Simulation summary

[r²SCAN with spin-orbit coupling] Ag16BiAl15Te8Se24 (P1): VB-edge spin splitting Δv from r2SCAN = 24 meV, conduction-band-edge spin splitting calculated with r²SCAN = 42 meV, r2SCAN k-linear spin-splitting coefficient at the CBM = 0.33 eV Å, Rashba-like share of the spin pattern at the bottom of the conduction band (r2SCAN meta-GGA) = 55 %, proportion of conduction band edge spin polarization along one axis, r2SCAN meta-GGA = 97 %
[r²SCAN with spin-orbit coupling] Ag2HgSiTe2S2 (C2): VB-edge spin splitting Δv from r2SCAN = 98 meV, linear-in-k spin-splitting parameter of the valence band edge from r²SCAN = 0.80 eV Å, relative weight of the Rashba component in the r2SCAN valence-band-edge spin texture = 38 %, single-axis spin fraction at the valence band edge in r²SCAN = 100 %, overall single-axis fraction of the VBM spin texture (r2SCAN) = 95 %
[r²SCAN with spin-orbit coupling] Ga7Te10 (R32): VB-edge spin splitting Δv from r2SCAN = 13 meV, linear-in-k spin-splitting parameter of the valence band edge from r²SCAN = 0.14 eV Å, relative weight of the Rashba component in the r2SCAN valence-band-edge spin texture = 0.00 %, single-axis spin fraction at the valence band edge in r²SCAN = 40 %, overall single-axis fraction of the VBM spin texture (r2SCAN) = 36 %
[r²SCAN with spin-orbit coupling] Cu3PSe2S2 (Pmn21): VB-edge spin splitting Δv from r2SCAN = 7 meV, linear-in-k spin-splitting parameter of the valence band edge from r²SCAN = 0.10 eV Å, relative weight of the Rashba component in the r2SCAN valence-band-edge spin texture = 76 %, single-axis spin fraction at the valence band edge in r²SCAN = 93 %, overall single-axis fraction of the VBM spin texture (r2SCAN) = 93 %
[r²SCAN with spin-orbit coupling] Cd4Te3Se (Pmm2): VB-edge spin splitting Δv from r2SCAN = 0.000 meV, linear-in-k spin-splitting parameter of the valence band edge from r²SCAN = 0.05 eV Å, relative weight of the Rashba component in the r2SCAN valence-band-edge spin texture = 0.00 %, single-axis spin fraction at the valence band edge in r²SCAN = 55 %, overall single-axis fraction of the VBM spin texture (r2SCAN) = 55 %
[r²SCAN with spin-orbit coupling] CdAlSbSe (R3m): VB-edge spin splitting Δv from r2SCAN = 0.000 meV, linear-in-k spin-splitting parameter of the valence band edge from r²SCAN = 0.01 eV Å, relative weight of the Rashba component in the r2SCAN valence-band-edge spin texture = 0.00 %, conduction-band-edge spin splitting calculated with r²SCAN = 0.000 meV, r2SCAN k-linear spin-splitting coefficient at the CBM = 0.07 eV Å
[r²SCAN with spin-orbit coupling] Sr2Zn3As2O2 (I4/mmm): VB-edge spin splitting Δv from r2SCAN = 0.000 meV, linear-in-k spin-splitting parameter of the valence band edge from r²SCAN = 0.00 eV Å, relative weight of the Rashba component in the r2SCAN valence-band-edge spin texture = 0.00 %, conduction-band-edge spin splitting calculated with r²SCAN = 0.000 meV, r2SCAN k-linear spin-splitting coefficient at the CBM = 0.00 eV Å
[r²SCAN with spin-orbit coupling] La2I3Cl3 (P-6): VB-edge spin splitting Δv from r2SCAN = 0.000 meV, linear-in-k spin-splitting parameter of the valence band edge from r²SCAN = 0.03 eV Å, relative weight of the Rashba component in the r2SCAN valence-band-edge spin texture = 0.00 %, conduction-band-edge spin splitting calculated with r²SCAN = 0.000 meV, r2SCAN k-linear spin-splitting coefficient at the CBM = 0.00 eV Å
[r²SCAN with spin-orbit coupling] HgCd4S5 (R3m): VB-edge spin splitting Δv from r2SCAN = 5 meV, linear-in-k spin-splitting parameter of the valence band edge from r²SCAN = 0.34 eV Å, relative weight of the Rashba component in the r2SCAN valence-band-edge spin texture = 0.00 %, conduction-band-edge spin splitting calculated with r²SCAN = 0.000 meV, r2SCAN k-linear spin-splitting coefficient at the CBM = 0.11 eV Å
[r²SCAN with spin-orbit coupling] Bi2Ge3O9 (P63/m): VB-edge spin splitting Δv from r2SCAN = 0.000 meV, linear-in-k spin-splitting parameter of the valence band edge from r²SCAN = 0.00 eV Å, relative weight of the Rashba component in the r2SCAN valence-band-edge spin texture = 0.00 %, conduction-band-edge spin splitting calculated with r²SCAN = 0.000 meV, r2SCAN k-linear spin-splitting coefficient at the CBM = 0.00 eV Å
[r²SCAN with spin-orbit coupling] Cu2CdGeTeS3 (Cm): VB-edge spin splitting Δv from r2SCAN = 8 meV, linear-in-k spin-splitting parameter of the valence band edge from r²SCAN = 0.48 eV Å, relative weight of the Rashba component in the r2SCAN valence-band-edge spin texture = 69 %, single-axis spin fraction at the valence band edge in r²SCAN = 95 %, overall single-axis fraction of the VBM spin texture (r2SCAN) = 91 %
[r²SCAN with spin-orbit coupling] Cd5Se4S (P3m1): VB-edge spin splitting Δv from r2SCAN = 0.000 meV, linear-in-k spin-splitting parameter of the valence band edge from r²SCAN = 0.00 eV Å, relative weight of the Rashba component in the r2SCAN valence-band-edge spin texture = 0.00 %, conduction-band-edge spin splitting calculated with r²SCAN = 0.000 meV, r2SCAN k-linear spin-splitting coefficient at the CBM = 0.06 eV Å